Simulation summary

According to PBEsol+SOC, USn (R-3m) has an electronic density of states near the Fermi level (within about 0.2 eV) of 2.376 states/eV per atom, a largest atomic spin magnetic moment of 1.613 Bohr magnetons and a max. abs. orbital moment on a single atom of 0.799 Bohr magnetons.

According to optB88-vdW, D022 vanadium trialuminide (+1.2% [100]/[001] shear strain) has an electronic density of states near the Fermi level (within about 0.2 eV) of 0.241 states/eV per atom and a ⟨v<sub>F</sub>⟩ of 1.961 10⁵ m/s.

At the HSE06 level, NbMnNiAl (F-43m) (remark: doubtful: a missing or small moment may come from starting with too little spin, or none) shows an electronic density of states near the Fermi level (within about 0.2 eV) of 0.593 states/eV per atom, a ⟨v<sub>F</sub>⟩ of 3.459 10⁵ m/s, an isotropic shear modulus μ (Hill approximation) of 79.55 GPa, an isotropic Young's modulus in the Voigt–Reuss–Hill (VRH) scheme of 210.9 GPa, a C<sub>11</sub> of 249.2 GPa and a C<sub>12</sub> of 177.4 GPa.

According to GGA-PBEsol, Co<sub>3</sub>Ru<sub>3</sub>MoTa (P-4m2) (+1.5% [100]/[001] shear strain) has an electronic density of states near the Fermi level (within about 0.2 eV) of 0.931 states/eV per atom, an E<sub>strained</sub> − E<sub>unstrained</sub> of 1.759 meV atom⁻¹ and a tangential stress of 2.922 GPa.